DFT results

According to r2SCAN, hexagonal MoO₃ (space group P6/mmm) has an electric field gradient (EFG) V_zz at molybdenum nuclei of -4.20 ×10²¹ V/m², a η of the EFG at Mo of 0.83, a Mo quadrupolar coupling magnitude of 2.23 MHz and a highest Mo NQR frequency of 0.608 MHz.
At the r2SCAN level, tetragonal MnB₂H₈ (space group I4₁/acd) shows a B quadrupolar coupling magnitude of 0.387 MHz and a highest B NQR frequency of 0.194 MHz.